Sc5RuAu4 (space group P4/mmm); LAK; mean density of states in a window of roughly ±0.2 eV centred on E_F: 0.615 states/eV per atom
PbCd3SeTe3 (space group Pmm2); HSE06; longest Se bond length in the first coordination shell: 2.930 angstrom